First-principles data

Ge7 Si6 Sn3 (space group Cm), point defect Al_Ge (site 2 of 7), 1 out of 14
functional: HISS
density of states within about 0.4 eV of the Fermi energy: 0.077 states/eV per atom

intermetallic CaLa2Ir (space group R-3m)
functional: PET-OMAD-S (machine-learned potential)
remark: without LO-TO splitting
highest-frequency Γ mode without LO–TO splitting: 135 cm^-1

FeIr4Co3 (space group I4/mmm)
functional: SOGGA
density of states within about 0.4 eV of the Fermi energy: 1.375 states/eV per atom
spin polarization near E_F: -4.60 %
max. atomic spin moment m_s: 2.380 μ_B

ytterbium silicide (Yb3Si5) (space group P31m), point defect Sn_Si (3-fold site), 1 out of 15
functional: optB86b-vdW
density of states within about 0.4 eV of the Fermi energy: 0.395 states/eV per atom

intermetallic Pt3Pd(10-10) slab (space group P63/mmc), 9.4-Å-thick slab
functional: DFT-LDA
WF: 5.82 eV

indium gallium arsenide (InGaAs2) (space group Pmm2)
functional: r2SCAN meta-GGA
cell length a: 4.157 Å
unit-cell edge length b: 12.56 Å
c: 5.866 Å

As6 B1 Ga4 In1 (space group Pm)
functional: PBEsol0
absorption edge at α = 10 μm⁻¹: 2.911 eV
R at 589 nm: 30.02 %
index of refraction at 589 nm: 3.423
extinction coefficient at 589 nm: 0.062
index of refraction at 193 nm: 2.253
extinction coefficient at 193 nm: 3.137

intermetallic Rh4Co(110) slab (space group I4/m), 8.3-Å-thick slab
functional: r²SCAN+rVV10
WF: 4.56 eV